Simulation summary

compound  system  method  remark  result
(2×1)-reconstructed Si(100) surface with each dimer atom capped by one Cl  surface Si atom (bonded to 3 Si, and to C of the adsorbate; 1.8 Å below the adsorbate-free surface's top heavy atom) beside reacted 3-hexyne (turned into C6H10Cl (with Cl from the slab, on Si)), surface concentration Γ = 0.85 nm⁻²  PBEsol ΔSCF on r²SCAN+rVV10 geometries  other products may be lower  binding energy E_b of the silicon 2p3/2 level with respect to the vacuum level of the surface without adsorbates (calibrated to one measured line) 105.25 eV; XPS chemical shift of Si 2p3/2 from the substrate component 0.25 eV
dried amorphous SiO2, with strained, exposed Si and 1.4 free OH per nm²  surface Si atom (bonded to 4 O, and to O of the adsorbate; 1.0 Å below the adsorbate-free surface's top heavy atom; one of 2 alike) beside intact adsorbed Si(nPr)(OMe)3, coverage 0.69 per nm²  r²SCAN ΔSCF on r²SCAN+rVV10 geometries  its lab check passed, but had no case like this; one small patch, and a learned potential made the glass; the surface is metastable, as it has a lower form  binding energy E_b of the silicon 2p3/2 level with respect to the vacuum level of the surface without adsorbates (calibrated to one measured line) 109.41 eV; XPS chemical shift of Si 2p3/2 from the substrate component 0.60 eV; initial-state component of the Si 2p3/2 binding energy shift with respect to the substrate line 0.84 eV; core-hole screening contribution to the Si 2p3/2 BE shift relative to the substrate signal -0.24 eV